{"compound": "Ru substituting for Ti at the coincidence interface of C54 TiSi2(001) with Ru(0001)", "system": "one solute atom per 0.79 nm², matched at 1:3 surface cells, rotated by 29.9°, Ru strained by 2% and 1.4%, with a the shortest axis and c the longest", "method": "DFT (r2SCAN)", "remark": "not checked against measurements; an idealized interface, with no sites tried inside the Ru; the conductor would break within itself first", "surface segregation energy of a substitutional solute from bulk TiSi2 onto the TiSi2 fracture surface (< 0 when bound) [eV]": -0.64}